Task: estimate the hybrid DFT (HSE06) result for LaScInN3 [Imm2].
Answer: computed band gap 1.1 eV

Q: What does PET-OMAD-S+D3(BJ) (machine-learned potential) give for AgHgPSe4 [Pc]?
A: The elastic Debye temperature is 197.7 K.

Task: estimate the DFT (r2SCAN) result for VAu [P4/nmm] (at 16 GPa).
Answer: lowest optical phonon at the zone centre (negative if imaginary) 123.9 cm⁻¹

Task: estimate the PBEsol+D3 result for MgCdHgSe3 [P3m1].
Answer: mean electron mass 0.05 electron masses

Q: What does MACE-MPA-0 (machine-learned potential) give for Ru2Co3Ag [P4/mmm]?
A: The energy of formation is 0.3 eV per atom.

Task: estimate the DFT (r2SCAN) result for YSc2InN4 [I4/mmm].
Answer: energy of formation -1.5 eV per atom

Task: estimate the hybrid DFT (HSE06) result for ordered BeS0.5Se0.5 [I-42d].
Answer: computed band gap 3.7 eV

Q: What does DFT (r2SCAN) give for BeAlSiP3 [Cc]?
A: The mean electronic relative permittivity is 8.371 and the long-wavelength refractive index (mean over directions) is 2.893.

Task: estimate the DFT (r2SCAN) result for SrMg3SnN4 [Cm].
Answer: lowest optical phonon at the zone centre (negative if imaginary) 63.63 cm⁻¹, mean electronic relative permittivity 5.681 and long-wavelength refractive index (mean over directions) 2.383

Q: What does hybrid DFT (HSE06) give for Y3IrZn2Al3 [P-62m] (remark: doubtful: it includes the strain energy of another functional's geometry)?
A: The energy of formation is -0.7 eV per atom.

Q: What does DFT-PBEsol give for Ba3S2Se [P-3m1]?
A: The volume is 33 Å³ per atom.

Task: estimate the DFT-PBEsol result for FrAgF5 [C2/m] (+1% biaxial strain in the (010) plane) (remark: without LO-TO splitting).
Answer: top optical phonon 594 cm⁻¹

Q: What does rev-vdW-DF2 give for K2TlAsI6 [R3]?
A: The computed smallest direct gap is 1.397 eV.

Q: What does PBE0 give for In2O3 [Pbcn]?
A: The computed band gap is 3.2 eV.
Experimentally, In2O3 (bixbyite, Ia-3) has a band gap of 2.9 eV (direct).

Task: estimate the hybrid DFT (HSE06) result for Na3AlP2 [Ibam].
Answer: computed band gap 2.2 eV

Q: What does DFT-PBEsol give for RhPt3 [Pmmm]?
A: The energy of formation is 0.0 eV per atom.

Q: What does DFT (LDA) give for Ba2SbAsO6 [Fm-3m]?
A: The bulk modulus is 157 GPa.

Task: estimate the DFT (LDA) result for HfTaNbCu [F-43m].
Answer: energy of formation 0.1 eV per atom

Task: estimate the MS-B86bl result for Hf2S [P63/mmc] ((0001) plane strained biaxially by -0.75%).
Answer: energy relative to the unstrained cell 1.793 meV/atom and mean in-plane stress, positive in tension -1.743 GPa

Q: What does HSEsol give for SrCuAsF [P4/nmm] (remark: without LO-TO splitting)?
A: The top optical phonon is 293 cm⁻¹.

Task: estimate the DFT-PBEsol result for YCu3P2 [P-3m1].
Answer: volume 14 Å³ per atom

Q: What does WC give for γ′-Ni3Al (ε_biax = +3.6% in the (110) plane, all other strains zero) (remark: doubtful: the smearing may have much effect on the result)?
A: The net moment is 0.2 μB per atom.
When unstrained Ni3Al (L12, Pm-3m) is measured, the saturation moment per atom is 0.0575 μB.

Q: What does DFT (r2SCAN) give for ZnAlAsS [R3m]?
A: The density is 3.895 g/cm³, the mean distance to the nearest neighbour is 2.358 Å, the lattice constant a is 3.930 Å, the lattice constant c is 19.06 Å and the mean distance from the As site to its 4 nearest neighbours is 2.412 Å.

Q: What does DD-RSH-CAM give for InGa5As6 [P31m]?
A: The computed smallest direct gap is 1.069 eV.